According to r2SCAN+rVV10, BeB2 (beryllium diboride) in F-43m has a formation energy of -0.01 eV/atom. Experimentally, BeB2 (phase not stated) has a formation enthalpy of -15.5 kcal/mol (298 K).
According to PBE, antiperovskite CuNNi3 has a density of 8.05 g/cm³, an energy above competing phases of 5 meV/atom, a cohesive energy of 4.61 eV/atom and a states at Fermi level of 0.92 per eV per atom.
At the r2SCAN level, BCo4Si3 in R3 shows a formation energy of -0.31 eV/atom.
According to r2SCAN, CaAlNb2O6 in Imm2 has a volume of 11.5 Å³/atom.
According to r2SCAN+U, CsO6OsW in Imma has a computed least direct gap of 0.91 eV.
According to r2SCAN+rVV10, Pd3Rb8Sb8 in C2/m (without spin polarization) has a density of 4.76 g/cm³, a cohesive energy of 2.76 eV/atom and a states at Fermi level of 0.104 per eV per atom.
At the r2SCAN level, Hg2K in I41/amd shows a density of 7.09 g/cm³, an energy above competing phases of 46 meV/atom, a cohesive energy of 0.85 eV/atom and a states at Fermi level of 0.42 per eV per atom. Experiment gives Hg2K (α, Hg2K type, orthorhombic, Imma) a density of 7.95 g/cm³.
According to PBE, Mg6Tb in R-3m (without spin polarization) has a bulk modulus of 36 GPa.
According to PBEsol, VMo2C2 in Cmc21 has a mean linear thermal expansion at 300 K in the full quasi-harmonic approximation by PBEsol of 5.1 10⁻⁶/K and a share of the positive part of the expansion at 300 K that modes with a negative Grüneisen parameter cancel, by PBEsol of 0.0 %.
According to r2SCAN, Mg3Na4Nb2O10 in P1 has a magnetic moment of 0.00 μB/atom.
According to PBE, B2CrO6Y in R-3 has a computed least direct gap of 2.18 eV.
According to PBE, Fe6Pd6Pt in R-3 has a largest atomic moment of 2.99 μB, a magnetisation of 1.27 T, a size of the spin polarisation at Fermi level of 65 % and a lead of parallel spins over the best other order of 65 meV per magnetic atom.
According to r2SCAN, CdZn2MnS4 in P3m1 has a formation energy of -0.94 eV/atom.
At the PBEsol level, Ba2ZnWO6 (barium zinc tungstate) in R-3m shows a formation energy of -2.51 eV/atom.
According to r2SCAN, MnPdSi in P-62m has a density of 7.37 g/cm³, a cohesive energy of 4.52 eV/atom and a states at Fermi level of 0.41 per eV per atom.
At the r2SCAN with independent particles and HSE06's gap level, CdSeO3 in Pnma (gap: HSE06, wavelength: 589, thickness: 500) shows an electronic permittivity by independent particles of 3.88.